{"compound": "amorphous InGaZnO4 generated with a cooling rate of 270 K/ps", "system": "O atom (bonded to 2 In and 2 Zn; to 2 In and 1 Zn without the defect; 2.73 Å from the defect) at an O vacancy holding one H (charge -1; as H on metal; the missing O was bonded to 1 In, 1 Ga and 1 Zn; nearest metals Zn at 1.6 Å, In at 2.0 Å, Ga at 2.5 Å, Zn at 3.1 Å and Zn at 3.5 Å)", "method": "r2SCAN", "remark": "such values missed their lab check; a learned potential made the glass; it may ionize in a larger cell; metals trap two of the electrons, and in HSE06 such forms are almost never as stable as charge +1; includes a lasting rearrangement of the glass", "¹⁷O NMR quadrupolar coupling parameter C_Q [MHz]": 1.10, "electric-field-gradient (EFG) asymmetry η": 0.22}
{"compound": "amorphous 2:1:1 indium-gallium-zinc oxide", "system": "O atom (bonded to 1 In and 3 Zn; 3.14 Å from the defect) at interstitial H (charge +1; as a hydroxyl; nearest metals In at 2.6 Å, In at 2.8 Å, Ga at 2.8 Å, In at 2.9 Å and Ga at 3.1 Å)", "method": "LAK on r2SCAN geometries", "remark": "such values missed their lab check; a learned potential made the glass", "¹⁷O NMR quadrupolar coupling parameter C_Q [MHz]": -3.13}